Calculated properties

crystal, symmetry, system, functional, remark, result
TaB2 (tantalum diboride), "P6/mmm, #191", "vacancy-mediated migration of Ga, Ta-site substitutional–vacancy pair, vacancy also on the Ta site", optB86b-vdW on r2SCAN geometries, not checked against measurements; activation energies built on it missed their lab check, "activation energy for migration within the (001) plane 4.47 eV; E_m (3D), upper bound 7.09 eV; E_saddle,max (solute hops) − E_min (solute–vacancy pair) 4.47 eV"
a-InGaO (In:Ga = 3:1), -, "O atom (bonded to 4 In; 2.45 Å from the defect) at interstitial H (charge +1; as a hydroxyl; nearest metals Ga at 2.2 Å, In at 2.6 Å, In at 2.6 Å, In at 2.7 Å and In at 2.7 Å)", r2SCAN, "not checked against measurements; a learned potential made the glass; without the cell's charged background, about 0.2 eV higher per unit of positive charge; with the core hole its sign may differ", "initial-state O 1s core-level shift (CLS) from the mean O binding energy in the defect-free film 0.37 eV; O 1s binding energy shift without final-state effects, relative to the same atom in the absence of the defect 0.21 eV"